Within HSE06 ΔSCF on r²SCAN+rVV10 geometries, a surface O atom (bonded to 3 Y, and to Mo of the adsorbate; 0.5 Å below the adsorbate-free surface's top heavy atom) beside reacted MoO2Cl2 (split into ClMoO2 (on O and Y) and Cl (on Y)) on surface-hydroxylated bixbyite-structured Y₂O₃(111) bearing 3.1 bridge-bonded OH per nm² (coverage 0.52 per nm²) (remark: its lab check passed, but had no case like this; other products may be lower) is found to have a BE(O 1s) relative to E_vac of the surface prior to adsorption (single-line experimental calibration) of 533.68 eV and an O 1s binding energy shift relative to the substrate peak of 0.87 eV.
Within ωB97M-V/C-PCM//B3LYP-D4, the aqueous cleavage of the Si-O bond of Si(OH)3-OSi(OH)F2 (a cluster model of SiO2) by HF2⁻ (3 further explicit waters, etchant at 1 mol/L, associative path) (remark: this method missed its lab check) is found to have a Gibbs free energy of association of the separated reactants into the reactant complex at 25 °C of -5.9 kJ mol⁻¹ and a Gibbs energy of the addition intermediate at 25 °C measured from the isolated reactants of 1.9 kJ mol⁻¹.
Within r²SCAN with half a core hole, an O atom (neighbours Zn at 1.95 Å (which has 4 O), Zn at 2.00 Å (5 O), In at 2.20 Å (6 O), In at 2.35 Å (6 O)) in indium zinc oxide (amorphous, 1 In per 1 Zn) (defect-free, quenched sample 6, 1 eV broadening, energy scale calibrated to ZnO's measured peak) (remark: such values missed their lab check; a learned potential made the glass) is found to have an oxygen K-edge XAS onset (0.25 Mb cross-section threshold) of 531.44 eV, a centroid energy of the O K-edge absorption spectrum between 528 and 548 eV of 538.55 eV, an energy of the 1st of 3 peaks in the oxygen K-edge X-ray absorption spectrum of 534.4 eV, an energy of the 2nd of 3 maxima in the oxygen K-edge X-ray absorption spectrum of 540.0 eV and an energy of the 3rd of 3 peaks in the O K-edge XAS spectrum of 544.1 eV.
an isolated Sn atom adsorbed on the basal plane of single-layer 1T-PtSe₂ was studied in r²SCAN+rVV10 (remark: may depend on the cell and k-mesh), where its distance to the closest Se atom at the energetically most favorable site equals 2.76 angstrom, its Δz from the clean surface's topmost atom, at the most stable binding site equals 1.80 angstrom, its Bader charge at the preferred adsorption site equals 0.78 e and its adatom spin moment magnitude (Hirshfeld) at the preferred adsorption site equals 0.11 Bohr magnetons.
(CH₃)₃CNH₂(ads) on Ru(0001) at a preadsorbed TMM coverage of 2.9 nm⁻² (1.02 nm² cell, tmm: trimethylenemethane) was studied in rev-vdW-DF2 (remark: this method missed its lab check on clean surfaces; it binds differently on the clean surface), where its ΔΔE_ads vs. clean surface (positive = weaker binding) equals 1.05 eV.
C replacing O next to H in an interstitial position in monoclinic zirconium oxide (charge +3, on the O site with 3 Zr at 2.05 to 2.16 Å) was studied in DFT-r2SCAN (remark: such values missed their lab check), where its initial-state O 1s core-level binding energy shift relative to the pristine crystal for an atom 2.0 Å from the defect center equals 2.14 eV, its initial-state O 1s core-level binding energy shift relative to the pristine crystal for an atom 2.2 Å from the defect center equals 2.07 eV, its initial-state O 1s core-level binding energy shift relative to the pristine crystal for an atom 2.5 Å from the defect center equals 0.51 eV, its initial-state O 1s core-level binding energy shift relative to the pristine crystal for an atom 2.6 Å from the defect center equals 0.66 eV, its initial-state O 1s core-level binding energy shift relative to the pristine crystal for an atom 2.7 Å from the defect center equals 0.74 eV and its initial-state O 1s core-level binding energy shift relative to the pristine crystal for an atom 3.0 Å from the defect center equals 0.82 eV.
Within r²SCAN molecular dynamics, one impact of a neutral 15 eV Ar atom on chlorinated monoclinic HfO₂(1̄11) with 2.3 terminal and 6.9 bridging Cl per nm² (incident along the normal, aimed at a point 0.1 Å from the highest atom, which is Cl, on a line that passes 0.07 Å from Cl 2.1 Å above the top and 0.70 Å from Hf 0.2 Å below the top, slab at 0 K) (remark: not checked against measurements; one trajectory, not a mean) is found to have a number of substrate bonds left broken of 0.00.
An In atom (bonded to 6 O; 2.54 Å from the defect) at interstitial H (charge -1; as a hydroxyl; nearest metals In at 2.4 Å, In at 2.5 Å, In at 2.5 Å, In at 2.9 Å and Ga at 3.2 Å) in amorphous In-Ga oxide (In:Ga = 2:1) was studied in HSE06 on r²SCAN geometries (remark: such values missed their lab check, which had only other elements; a learned potential made the glass; it may ionize in a larger cell; metals trap two of the electrons, and in HSE06 such forms are almost never as stable as charge +1; includes a lasting rearrangement of the glass), where its QCC C_Q for In-115 equals -207 MHz.